DFT results

- Sb2AsS2 [C2/m], point defect Ga_{As}, 1 out of 6: HSEsol calculated widest gap near the Fermi level 0.925 eV, calculated gap between filled and empty levels 0.925 eV
- Ga8P3As3Sb2 [Amm2], Si substituting for Ga (next to 4 P), 1 in 16: GGA-PBEsol lattice constant a 4.046 Å, lattice constant b 8.112 Å, lattice constant c 22.30 Å, mean distance from the doped site to its 4 nearest neighbours 2.310 Å, change in volume per atom -0.463 %